Simulation summary

Crystal & System & Theory & Remark & Ionization energy [eV] \\
\hline
ordered GaSe0.5S0.5 & sheet & HSE06 & doubtful & 6.70 \\
GdYBr6 & sheet, -0.5% biaxial strain in its plane & PBE & - & 7.54 \\
ZrSSe & sheet & WC & doubtful & 5.76 \\
ordered InTe0.25Se0.5S0.25 & sheet & r2SCAN & doubtful & 6.03 \\